Crystal; Symmetry; System; Method; Remark; Result
(110)-oriented Pb₆S₅ surface; C2/m; 17.6 Å thick; HSE06; -; WF 2.99 eV
CdSn₂O₂Br₂; C2/m; freestanding sheet, number of layers: 2; HSE12s; -; VBM depth below vacuum 6.35 eV
Mo₃Zn; Pm3̄n; tungsten on the molybdenum site, 1 in every 24 substituted; HSE06; -; DOS near E_F (about ±0.4 eV) 0.515 states/eV per atom
Ba6GaSb2; P31m; neutral Ga interstitial, 27-atom cell, from the pure elements; HSE06; doubtful: it includes the strain energy of another functional's geometry; defect formation energy -0.61 eV
ZrIr₂In; I4/mmm; aluminum on the indium site, 1 in every 8 substituted; r2SCAN+SOC; doubtful: it includes the strain energy of another functional's geometry; substitution energy -1.08 eV
neptunium (Np); P4/nmm; (100)-oriented surface, 9.1 Å thick; r2SCAN; -; "average nearest-neighbor distance 2.448 Å; slab thickness between the outermost nuclei 6.830 Å; min. internuclear distance 2.409 Å"
(010)-oriented AuGaSe₂ surface; Pna2₁; 8.5 Å thick; v2-sregTM; -; E_vac − E_CBM 3.65 eV
Fe₃Ni₁₃; P6̄m2; gold on the nickel site (next to 12 Ni), 1 in every 39 substituted; PBEsol; -; "unit cell dimension a 4.949 Å; unit-cell parameter c 8.066 Å; average bond length at the dopant site (12 nearest neighbors) 2.546 Å; lattice volume change on a per-atom basis 1.395 %"
SrCaMo2O8; I-4; -; LDA; -; atomic volume 13.0 Å³/atom
Pd₃In; Pm3̄m; copper on the indium site, doped with 25% copper; LDA; -; DOS near E_F (about ±0.4 eV) 0.892 states/eV per atom
La₂AsTe; R3̄m; lead on the arsenic site, doped with 25% lead; HSE06; -; DOS near E_F (about ±0.4 eV) 0.322 states/eV per atom
boron monoselenide (BSe); -; neutral selenium-site vacancy in a sheet, in the boron-rich limit, using a cell of 36 atoms; TM; doubtful: it includes the strain energy of another functional's geometry; defect formation energy 3.97 eV
TaRh₇; Fm3̄m; -; OFR2; -; DOS near E_F (about ±0.4 eV) 1.044 states/eV per atom
Ta2Au; P-1; -; rMS-RPBEl; -; DOS near E_F (about ±0.4 eV) 0.778 states/eV per atom
NbPdZn2; P4/mmm; (110) surface, 4.1 Å film; PBEsol+DMFT; -; "largest persistent d-electron local moment in the paramagnet 0.366 μ_B; highest instantaneous on-site magnetic moment of the d electrons 1.865 μ_B; mass enhancement m*/m 1.194"
Ca2Ir4ZnGa3; P-4m2; neutral Zn-on-Ca antisite, 30-atom cell; r2SCAN; -; DOS near E_F (about ±0.4 eV) 0.402 states/eV per atom
ZnGaAsS; R3m; -; PET-OMAD-S (machine-learned potential); -; atomic volume 21.0 Å³/atom
(112̄0)-oriented YHfCoAs₂ surface; P6₃mc; 8.0 Å thick; HSE06; -; calculated min. direct gap 0.550 eV
Rb₅CuBi₂; R3̄m; -; PBEsol; -; "elastic constant C44 1.94 GPa; highest Γ-point phonon frequency of the simulation cell 213.2 cm-1; Poisson's ratio (Voigt–Reuss–Hill average) 0.346; longitudinal sound velocity v_l (polycrystalline) 2.073 km s⁻¹; shear sound speed (polycrystalline) 1.006 km s⁻¹; θ_D^el 97.86 K"
PtTe₅; P2/m; -; PBEsol; -; DOS near E_F (about ±0.4 eV) 0.365 states/eV per atom
Pb₇S₃Se₃Te; Cm; -; r2SCAN+rVV10; -; "calculated largest E_g near the Fermi energy 0.569 eV; calculated E_gap (HOMO-LUMO) 0.569 eV"
(010)-oriented Ti₃Ge surface; Cmcm; 9.1 Å thick; r2SCAN; -; WF 4.50 eV
PdW₁₅; R3̄m; dopants close together; r2SCAN+SOC; -; DOS near E_F (about ±0.4 eV) 0.470 states/eV per atom
Cu2ZnGeTe4; I-4; Sc substituting for Cu (site 2 of 2), 1 in 8; HSE06; -; "calculated largest E_g near the Fermi energy 0.221 eV; calculated E_gap (HOMO-LUMO) 0.000 eV"